compound  case  theory  remark  energy of the initial state relative to the neutral dangling bond alone, H2 in the gas and a hole at the valence edge of Si0.5Ge0.5 [eV]
a Si dangling bond (backed by two Si and one Ge) near the interface of SiO2 on Si0.5Ge0.5(001) strained to Si  0.8 Å into the Si0.5Ge0.5 from interface 2, total charge +1, reaction: Si-H + H in a bond of the channel → bare Si + H2  HISS  one path at one site in one model; the H2 is bound to the site; the reactants have a lower arrangement; the same calculation in HSE06 missed its lab check  -0.10